Simulation summary

PBE run on (110)-oriented Ge surface, hydrogen-terminated film, 4.0 Å thick finished: excess energy per unit surface area vs. the bulk and free H₂ molecules = 0.217 J m-2
PBE run on (10-10)-oriented hexagonal diamond Sn surface [P6₃/mmc], hydrogen-terminated film, 4.0 Å thick finished: excess energy per unit surface area vs. the bulk and free H₂ molecules = 0.291 J m-2
WC run on (110)-oriented Ge₃Sn surface [C2/m], hydrogen-terminated film, 11.9 Å thick (remark: doubtful: it includes the strain energy of another functional's geometry) finished: excess energy per unit surface area vs. the bulk and free H₂ molecules = 0.285 J m-2
SevenNet-l3i5+D3(BJ) (machine-learned potential) run on SiSn [Pmma], (001) surface, 6.1 Å film, hydrogen-capped finished: excess energy per unit surface area vs. the bulk and free H₂ molecules = 1.454 J m-2
LDA run on (110)-oriented Si surface, hydrogen-terminated film, 13.6 Å thick finished: excess energy per unit surface area vs. the bulk and free H₂ molecules = -0.009 J m-2
BLYP run on (10-10)-oriented 4H-SiC surface, hydrogen-terminated film, 5.4 Å thick (remark: doubtful: it includes the strain energy of another functional's geometry) finished: excess energy per unit surface area vs. the bulk and free H₂ molecules = -0.227 J m-2
PBE run on (101)-oriented body-centered tetragonal C surface, hydrogen-terminated film, 10.8 Å thick (remark: doubtful: it includes the strain energy of another functional's geometry) finished: excess energy per unit surface area vs. the bulk and free H₂ molecules = -0.672 J m-2
MACE-MPA-0 (machine-learned potential) run on (110)-oriented zinc-blende SiGe surface, hydrogen-terminated film, 4.0 Å thick finished: excess energy per unit surface area vs. the bulk and free H₂ molecules = 0.119 J m-2
PET-OMat-S (machine-learned potential) run on (100)-oriented GeSi₄ surface [C2/m], hydrogen-terminated film, 11.3 Å thick finished: excess energy per unit surface area vs. the bulk and free H₂ molecules = 0.197 J m-2
PBEsol run on (11-20)-oriented SnSi₃ surface [P3m1], hydrogen-terminated film, 8.0 Å thick finished: excess energy per unit surface area vs. the bulk and free H₂ molecules = 0.133 J m-2
MACE-MPA-0 (machine-learned potential) run on (010)-oriented Si₃Ge₂Sn surface [Imm2], hydrogen-terminated film, 8.1 Å thick finished: excess energy per unit surface area vs. the bulk and free H₂ molecules = 0.162 J m-2
MACE-MPA-0 (machine-learned potential) run on (11-20)-oriented SnSiGe₂ surface [P3m1], hydrogen-terminated film, 4.1 Å thick finished: excess energy per unit surface area vs. the bulk and free H₂ molecules = 0.224 J m-2
PET-OMat-S (machine-learned potential) run on SnGe2 [P-3m1], (11-20) surface, 4.3 Å film, hydrogen-capped finished: excess energy per unit surface area vs. the bulk and free H₂ molecules = 0.268 J m-2
PET-OMat-S (machine-learned potential) run on (11-20)-oriented SiGe₃ surface [P3m1], hydrogen-terminated film, 6.0 Å thick finished: excess energy per unit surface area vs. the bulk and free H₂ molecules = 0.201 J m-2
PET-OMat-S (machine-learned potential) run on Ge2Si3 [C2/m], (100) surface, 11.4 Å film, hydrogen-capped finished: excess energy per unit surface area vs. the bulk and free H₂ molecules = 0.229 J m-2
PET-MAD-S 1.6 (machine-learned potential) run on (11-20)-oriented Si₂GeSn surface [R3m], hydrogen-terminated film, 6.2 Å thick finished: excess energy per unit surface area vs. the bulk and free H₂ molecules = 0.264 J m-2
WC run on (100)-oriented GeSi₅ surface [I-4m2], hydrogen-terminated film, 5.8 Å thick (remark: doubtful: it includes the strain energy of another functional's geometry) finished: excess energy per unit surface area vs. the bulk and free H₂ molecules = 0.194 J m-2
PET-OMat-S (machine-learned potential) run on Ge2Si [C2/m], (100) surface, 5.9 Å film, hydrogen-capped finished: excess energy per unit surface area vs. the bulk and free H₂ molecules = 0.166 J m-2
LDA run on (11-20)-oriented Si₃GeSn₂ surface [P3m1], hydrogen-terminated film, 8.4 Å thick (remark: doubtful: it includes the strain energy of another functional's geometry) finished: excess energy per unit surface area vs. the bulk and free H₂ molecules = 0.026 J m-2
PBEsol run on (11-20)-oriented SnGe₄Si surface [P3m1], hydrogen-terminated film, 6.1 Å thick finished: excess energy per unit surface area vs. the bulk and free H₂ molecules = 0.294 J m-2
PET-OMat-S (machine-learned potential) run on (010)-oriented SnSi₂Ge₃ surface [Imm2], hydrogen-terminated film, 18.2 Å thick finished: excess energy per unit surface area vs. the bulk and free H₂ molecules = 0.168 J m-2
PBEsol run on SnGe [F-43m], (110) surface, 8.6 Å film, hydrogen-capped finished: excess energy per unit surface area vs. the bulk and free H₂ molecules = 0.421 J m-2
MACE-MPA-0 (machine-learned potential) run on Ge5Sn [P3m1], (11-20) surface, 6.2 Å film, hydrogen-capped finished: excess energy per unit surface area vs. the bulk and free H₂ molecules = 0.338 J m-2